Formula & Symmetry & System & Theory & Remark & Result \\
\hline
Si(100)-(2×1):H with H–Si–Si–H dimers & - & adsorbed product of the step Si-H* + MoO2Cl2 → Si-MoO2Cl* + HCl, coverage 0.85 × 10¹⁴ cm⁻² & r2SCAN on r2SCAN+rVV10 geometries & the product may have lower forms & change in the vacuum energy level from the adsorbate-free to the adsorbate-covered surface 0.41 eV \\
cyclo[CH2CH2CH2CH2CH] adsorbed on Sc/Si-terminated ScSi(010) (axes c < a < b) & - & - & RPBE//rev-vdW-DF2 & the same calculation in rev-vdW-DF2 missed its lab check; the program warned about an electronic state & formation energy w.r.t. CH4(g) + H2(g) 4.72 eV \\
lone W adatom on otherwise adsorbate-free α-Al2O3(0001) & - & - & HSE06+D3(BJ)//r2SCAN+rVV10 & the same calculation in r2SCAN+rVV10 missed its lab check on metal adatoms & energy change on adsorbing an isolated atom on the surface (negative if bound) -2.203 eV \\
amorphous InGaZnO4 (cooled at 270 K/ps) & - & Zn atom (bonded to 4 O; to 5 O without the defect; 1.88 Å from the defect) at an O vacancy (charge 0; the missing O was bonded to 2 In and 2 Zn; nearest metals Zn at 1.5 Å, Zn at 1.9 Å, In at 1.9 Å, In at 2.4 Å and Ga at 3.5 Å) & r²SCAN & such values missed their lab check; a learned potential made the glass & nuclear quadrupole coupling constant C_Q of ⁶⁷Zn 19.1 MHz; EFG asymmetry parameter η 0.11 \\
cubic yttrium sesquioxide & Ia-3 & strontium-for-yttrium substitution (Sr_Y), Wyckoff 8a site, 6-fold coordinated by O, mean neighbour distance 2.28 Å & HSE & a lower state may be missing; the carriers may be the host's own; a charge may not be stable; a further charge may be stable; not checked against measurements & q_max (stable charge states) 1 e \\
La3Pd5Si & Imma & r2SCAN structure, axes a < c < b & PBEsol + Boltzmann transport with a constant relaxation time & the same calculation in r2SCAN missed its lab check on Hall coefficients for a constant mean free path & ordinary Hall coefficient for B ∥ a and ω_cτ ≪ 1 at 295 K (R_H < 0 for electrons) -7.86 ×10⁻¹⁰ m³/C; ordinary R_H at 295 K (H ∥ b, low-field limit, negative if electron-like) -6.47 ×10⁻¹⁰ m³/C; low-field ordinary Hall coefficient R_H at 295 K for B ∥ c -10.0 ×10⁻¹⁰ m³/C; directional mean of the ordinary Hall coefficient for ω_cτ ≪ 1 at 295 K (R_H < 0 for electrons) -8.12 ×10⁻¹⁰ m³/C \\
amorphous SiO2 with 4.1×10¹⁴ OH/cm² & - & reaction O-H* + SiH3Me → O-SiH2Me* + H2 (SiH3Me = methylsilane), 1.45 nm² supercell, gas pressure 10 Pa & transition-state theory on ωB97M-V//r2SCAN+rVV10 & not checked against measurements; one patch of a glass that a learned potential made; the slab has a lower form & log10(k_des/s⁻¹) of the gaseous product at 250 °C 12.2 \\
polar orthorhombic (Pca21) HfO2 with Y on 12.5% of the cation sites and compensating vacancies on 3.12% of the O sites & - & stress-free, one quasi-random Hf28Y4O62 cell & r2SCAN+rVV10 & not checked against measurements & mean optical dielectric constant 4.58 \\
reactant complex of the gas-phase reaction HfCpCl3 + Si(OCH3)(OSiH3)3 → Hf(CH3O)Cl3 + Si(OSiH3)3(cyclo[CHCHCHCHCH]) & - & singlet; second reactant: a molecular model of a methoxy group; surface modeled: silica & PBE0-D3(BJ)//ωB97X-D3(BJ) & not checked against measurements & ΔH(298 K) relative to separated reactants -26.9 kJ/mol \\
pentatungsten trisilicide & I4/mcm & ideal stoichiometry & PBEsol + transition-state theory with r2SCAN vibrations & the same calculation in r2SCAN missed its lab check on diffusion in compounds; leaves out a mechanism that could be faster; a lower path may exist & E_a of Si net-transport diffusivity (not tracer) at 300 °C, ∥ c 2.03 eV; log10 of the mass-transport (non-tracer) diffusion coefficient of Si along the c axis in cm²/s at 100 °C -30.6; log10 of the mass-transport (non-tracer) diffusion coefficient of Si along the c axis in cm²/s at 300 °C -21.1; log10 of the mass-transport (non-tracer) diffusion coefficient of Si along the c axis in cm²/s at 400 °C -18.4 \\
[Cr(H2O)6]³⁺ + C2H3N3 ⇌ [Cr(C2H3N3)(H2O)5]³⁺ + H2O in water & - & ligand, in any protonation state: 1,2,4-triazole & ωB97M-V/SMD//B3LYP-D4 with no outer waters & this method missed its lab check; the method's mean absolute error on like measurements is 8.1 log units & binding constant expressed as log10 K at 25 °C 3.1; Δ_rG⦵(25 °C) -17.9 kJ/mol \\
polar orthorhombic (Pca21) HfO2 with Y on 6.25% of the cation sites and F on 3.12% of the anion sites & - & unstressed, a single quasi-random Hf30Y2O62F2 supercell, uniform P reversal in which polar and spacer layers trade places & r²SCAN & not checked against measurements & ΔE(reversed − initial), same dopant site occupancy 35.2 meV per formula unit; switched charge density along c divided by two (P_s) 49.1 μC/cm² \\
MgCl2(10-14) & - & reaction Mg* + 2 Cl* + PEt3(g) → Mg vacancy + MgCl2(PEt3)(g) at a top Mg atom (originally bonded to 5 Cl), 1.56 nm² cell & ωB97M-V//r2SCAN+rVV10 & not checked against measurements & energy of the overall reaction per atom removed 2.18 eV \\
RuSi & Pm-3m & interstitial C & r2SCAN + defect scattering theory & not checked against measurements; may not be converged with the cell's size & dρ_0/dc (c → 0) 17.0 μΩ cm per at.% \\
a 4-atom Rh cluster on bare β-Si3N4(0001) & - & lowest form found, unreacted with the surface & rev-vdW-DF2 & the same calculation in r2SCAN+rVV10 missed its lab check; the surface is metastable, as it has a lower form & average adatom–adatom binding energy per atom of the cluster, isolated-adatom reference (positive = attractive) 0.12 eV; formation energy per atom relative to the bulk metal 0.66 eV; E_b/n relative to isolated gas-phase atoms (positive = bound) 5.45 eV; fragmentation energy, N → 2 + 2 atoms, both fragments adsorbed -0.22 eV \\
O-site Cl dopant in amorphous InGaZnO (In/Ga/Zn = 2/1/1) & - & charge -1, as a chloride ion, with two electrons trapped near it, with Cl bonded to Zn at 2.46 Å, In at 2.51 Å, Zn at 2.67 Å, In at 2.68 Å & r²SCAN & a learned potential made the glass; in a larger cell the conduction band may take its electrons & harmonic wavenumber of the highest localised defect vibration (host immobilised) 264 1/cm; Bader partial charge on that chlorine -0.66 e \\
freestanding (001)-oriented tetragonal HfO2 (P42/nmc) thin film with a thickness of 6 cation layers & - & O exchanged for NH on both surfaces at 1 per 25 Å² each, indexed to lattice parameters 3.6, 3.6 and 5.2 Å & r2SCAN+rVV10 & the same calculation in HSE06 missed its lab check; it may have no barrier to the lower form; sensitive to the arrangement of H; only metastable; the k-mesh can miss a band edge & depth of the bulk valence band maximum below the average of the two surface vacuum levels 7.29 eV \\
tetragonal P42/nmc ZrO2 with Sc and V substituting 6.25% and 6.25% of the cations, respectively & - & fully relaxed Zr28Sc2V2O64 supercell, one special quasi-random structure & r2SCAN+rVV10 & not checked against measurements & shortest pseudocubic lattice parameter 5.073 Å; b_pc (a_pc ≤ b_pc ≤ c_pc) 5.090 Å; largest of the three pseudocubic cell lengths 5.197 Å \\
(0001) face of AlN with three quarters of its outermost aluminum atoms bound to NH2 and the remainder to NH3 & - & Al atom (bonded to 3 C, and to N of the surface) of intact adsorbed AlMe3, coverage 1.00 × 10¹⁴ cm⁻² & HSE06 ΔSCF on r2SCAN+rVV10 geometries & not checked against measurements; the slab has an unscreened polarization field & Al 2p3/2 chemical shift referenced to Al bonded to 3 C in trimethylaluminum (TMA) vapor -3.09 eV \\
loss of the CH3C(CH2)(CH3)N ligand from Ta(CH3C(CH2)(CH3)N)* to give Ta* + CH3C(CH2)(CH3)N* on the Al termination of Al3Ta(110) & - & - & optB88-vdW//rev-vdW-DF2 & the same calculation in rev-vdW-DF2 missed its lab check; the surface itself rearranges & activation barrier relative to the adsorbed reactant 1.98 eV \\
O2 adsorbed on the (111) face of iridium with an existing adlayer of 1.9 acac/nm² & - & 1.61 nm² cell, acac: acetylacetonate & r2SCAN+rVV10//rev-vdW-DF2 & the same calculation in rev-vdW-DF2 missed its lab check on clean surfaces; an adsorbed state may be short-lived; the clean surface's cell may differ in width & change in adsorption energy relative to the clean surface (positive = weaker binding) -0.32 eV \\
an adlayer of atomic Cl on Al/Ru-terminated RuAl(110) & - & 1.01 nm² cell & optB88-vdW//rev-vdW-DF2 & not checked against measurements; a forced packing, past saturation & integral formation energy per adsorbate at 15.8 nm⁻², referred to gaseous Cl2 -0.89 eV \\
gas-phase ligand exchange between NbF5 and Si2H6 to form NbHF4 and SiH3SiH2F & - & - & ωB97M-V//ωB97X-D3(BJ) & not checked against measurements & ΔH_rxn at 298 K 41.5 kJ/mol; Gibbs free energy of reaction at 100 °C and 1 bar 31.7 kJ/mol; Gibbs free energy of reaction at 200 °C and 1 bar 29.2 kJ/mol; Gibbs free energy of reaction at 300 °C and 1 bar 26.6 kJ/mol; Gibbs free energy of reaction at 400 °C and 1 bar 24.1 kJ/mol \\
elemental rhodium & Fm-3m & P bound to a monovacancy, equilibrated vacancies, P_PH3 = P_H2 = 1 bar, provided no compound phase forms & RPBE on rescaled r2SCAN geometries & not checked against measurements; it has a very soft mode at the vacancy, so its vibrations are rough; beyond the dilute limit, so only a formal value & log10 of the phosphorus solubility (atoms per host atom) at 100 °C 4.8; log10 of the phosphorus solubility (atoms per host atom) at 400 °C 4.0; log10 of the phosphorus solubility (atoms per host atom) at 800 °C 3.8 \\
IrAl & Pm-3m & H trapped at a vacancy of Al, H next to 2 Ir & r2SCAN+rVV10 on rescaled r2SCAN geometries & not checked against measurements; the real crystal is probably full of vacancies, unlike this ideal one & E_b of interstitial H to the vacancy (no ZPE, E_b > 0 for attraction) 1.04 eV; zero-point-corrected vacancy binding energy E_bind of interstitial H (ZPE from r2SCAN, positive when binding is favorable) 1.05 eV \\
dissociative attachment process e + VOCl → O⁻ + VCl in the gas phase & - & - & B2GP-PLYP-D3(BJ)//ωB97X-D3(BJ) & not checked against measurements & reaction threshold energy from thermochemistry at 0 K 5.31 eV \\
monoclinic (P21/c) ZrO2 with Ti on 18.8% of the cation sites & - & stress-free, one quasi-random Zr26Ti6O64 cell & HSE06 on r2SCAN+rVV10 geometries & not checked against measurements & ΔE relative to the polar Pca2_1 phase -70.4 meV per formula unit \\
organosilicate glass (SiCOH) with 25% of its bridges as Si-CH2-Si (Si32C16O48H32 model) & - & one H2 molecule, energetically preferred site in one glass model, centered 2.84 Å from the nearest atom of the unperturbed network, closest approach H–H at 2.79 Å & r2SCAN+rVV10 & not checked against measurements; the glass is a bond-switching model & E(host + dissolved gas) − E(host) − E(free gas) -0.10 eV; ΔZPE of dissolution 0.05 eV \\
tetragonal (P42/nmc) HfO2 with Al on 12.5% of the cation sites and compensating vacancies on 3.12% of the O sites, with the dopants clustered on neighbouring sites & - & Hf28Al4O62 periodic cell, no epitaxial constraint, relaxed lattice & DFT-LDA & not checked against measurements; the tetragonal cell is distorted, and is tetragonal only on average & mean optical dielectric constant 4.89 \\
tetragonal P42/nmc Hf0.5Zr0.5O2 with Al and Ta substituting 6.25% and 6.25% of the cations, respectively & - & epitaxially strained to the (001) plane of the polar phase at -2% biaxial strain, in its own lowest-energy orientation, single Hf14Zr14Al2Ta2O64 SQS & r2SCAN+rVV10 & the tetragonal cell is distorted, and is tetragonal only on average & Ta effective coordination number 5.9; average bond distance of Ta to its bonded neighbors 2.003 Å; O effective coordination number 3.0; average bond distance of O to its bonded neighbors 2.084 Å \\
inward diffusion of H at the Si-terminated C54-TiSi2(111) surface & - & axes a < b < c, 1.5 H atoms/nm², from its most stable site up to 2.15 Å deep to that 2.15 to 4.3 Å deep, no tunneling & rev-vdW-DF2 + harmonic transition-state theory & not checked against measurements; the clean surface is partly reconstructed & log₁₀[k(200 °C)/s⁻¹] 8.1; log₁₀[k(300 °C)/s⁻¹] 9.0; log₁₀[k(400 °C)/s⁻¹] 9.7 \\
reaction YOF⁺(g) → YF⁺(g) + O(g) & - & - & ωB97M-V//ωB97X-D3(BJ) & not checked against measurements & dissociation energy D_0 4.27 eV \\